Computed values

When CdZn<sub>2</sub>S<sub>3</sub> in P3m1 (+1.2% equibiaxial strain in (0001)) is calculated with DFT (PBE), the perpendicular strain ε<sub>⊥</sub> along the (0001) normal is -0.773 %.
We ran DFT (PBEsol) on wurtzite GaN in P6<sub>3</sub>mc (-0.5% equibiaxial strain in (0001)) and found that its perpendicular strain ε<sub>⊥</sub> along the (0001) normal is 0.238 %.
When Zn<sub>2</sub>PBr in R3m (-1% equibiaxial strain in (0001)) is calculated with PBE+D3(BJ), the perpendicular strain ε<sub>⊥</sub> along the (0001) normal is 0.530 %.
We ran DFT (PBEsol) on GaBP2 in P3m1 (-1.6% biaxial strain in the (0001) plane) and found that its perpendicular strain ε<sub>⊥</sub> along the (0001) normal is 0.438 %.
When Mo<sub>4</sub>Cr<sub>4</sub>CN<sub>7</sub> in P3m1 (-2% equibiaxial strain in (0001)) is calculated with DFT (PBE) (remark: doubtful), the perpendicular strain ε<sub>⊥</sub> along the (0001) normal is 1.050 %.
We ran DFT (PBE) on Hf3P2S3 in P-62m (-1.5% biaxial strain in the (0001) plane) and found that its perpendicular strain ε<sub>⊥</sub> along the (0001) normal is 0.756 %.
When SnGe<sub>3</sub>Si<sub>8</sub> in P3m1 (-2.4% equibiaxial strain in (0001)) is calculated with DFT (PBEsol), the perpendicular strain ε<sub>⊥</sub> along the (0001) normal is 1.023 %.
When InAlPSb in R3m (-2% equibiaxial strain in (0001)) is calculated with r2SCAN meta-GGA, the perpendicular strain ε<sub>⊥</sub> along the (0001) normal is 1.093 %.